Computed values

TASK on r²SCAN geometries gives titanium-doped α-Ga2O3, R-3c, with Ti substituting for 1.56% of the Ga atoms (6.5×10²⁰ /cm³) (periodic array of neutral dopants, undoped r2SCAN lattice, site symmetry 1, no SOC) (remark: not checked against measurements; another form is close in energy, and other methods may prefer it) a calculated Ti d in-gap level position (majority spin, mean) relative to the valence band maximum of 4.21 eV, a calculated bottom of the Ti d level in the majority-spin channel within the bandgap, relative to the valence band maximum of 4.21 eV, a calculated upper edge of the majority-spin titanium d level in the band gap above the valence-band maximum of 4.21 eV, a percent occupancy of the majority-spin Ti d level in the forbidden gap of 100 % and a localisation on the Ti atom of the majority-spin in-gap Ti d band of 88 %.